DFT results

compound & case & functional & remark & core-level Ta 4f7/2 binding-energy shift (relative to the substrate's own line) [eV] & initial-state part of the Ta 4f7/2 shift (relative to the substrate's own line) [eV] & final-state (screening) part of the Ta 4f7/2 shift (relative to the substrate's own line) [eV] \\
\hline
bare cubic TaN(100), distorted & surface Ta atom (bonded to 5 N, and to Si of the adsorbate; 0.5 Å below the adsorbate-free surface's top heavy atom) beside intact adsorbed SiHCl3, coverage 0.65 per nm² & r²SCAN ΔSCF on r²SCAN+rVV10 geometries & its lab check passed, but had no case like this; the thin slab distorts; the surface is metastable, as it has a lower form; partly dissociated, with a bond stretched by over 18%; the slab is probably too thin, so it may be 0.4 eV off; at best metastable, as a reacted form is lower & -0.31 & -0.38 & 0.07 \\